Simulation summary

| Compound | Symmetry | System | Method | Result |
|---|---|---|---|---|
| Mg4ZnO5 | Immm | - | HSE06 hybrid DFT | volume per atom 9.4 A^3/atom |
| Rh8CdZn7Sb8 | Immm | - | r²SCAN+rVV10 | incompressibility 99 GPa |
| Ba7I2F12 | P-6 | - | r2SCAN meta-GGA | E_f -3.88 eV per atom |
| Zr2TiNi2 | Pnnm | (010) slab, spin-restricted | r2SCAN meta-GGA | γ_surf 2.03 J m⁻² |
| Pb3HfO8 | P2/c | - | HSE06 hybrid DFT | magnetization M 0.00 μB/atom |
| CuZnP | F-43m | - | DFT (PBEsol) | shear modulus 38 GPa; Young modulus 103 GPa |
| BiRuSe | P2_1/c | - | HSE06 hybrid DFT | calculated Eg^dir 1.01 eV; calculated band gap including spin-orbit coupling 0.80 eV |
| V2Se9 | C2/c | (010) slab | r²SCAN+rVV10 | γ_surf 0.16 J m⁻² |